Q: What does r2SCAN+rVV10 give for WF$_{6}$ at the β-Si$_{3}$N$_{4}$(0001) surface with Cl and NH densities of 6.0 and 6.0 per nm² (molecular adsorption, coverage 0.67 nm⁻²) (remark: at best metastable, as a reacted form is lower in r2SCAN+rVV10)?
A: The shortest nonbonded distance from adsorbate W to surface Cl is 4.05 Å and the largest change in W-F bond length on adsorption is 0.005 Å.